DFT results

Formula, Space group, System, Theory, Remark, Result
"TiSi2(001) (Strukturbericht C54, clean surface)", -, "surface Ti atom (bonded to 7 Si, and to O of the adsorbate; 0.1 Å below the adsorbate-free surface's top heavy atom) beside reacted NO (split into N (on Si and Ti) and O (on Si and Ti)), coverage 0.64 per nm²", r2SCAN on r2SCAN+rVV10 geometries, "the thin slab distorts; the surface is metastable, as it has a lower form; other products may be lower", "Q_Bader of Ti (ground state) 1.28 e; Bader charge on core-ionised Ti, counting the hole's positive charge 0.88 e"
AlAs, #216, "substitutional Ti on the Al site at the (111) intrinsic stacking fault, charge +1", r2SCAN, -, "Bader charge on Ti at the site closest to the fault plane 1.57 e; shortest interatomic distance from Ti at the site adjacent to the fault plane (closest site) 2.478 Å; Q_Bader(Ti), far from the fault 1.56 e; nearest-neighbor distance of Ti far from the fault 2.475 Å"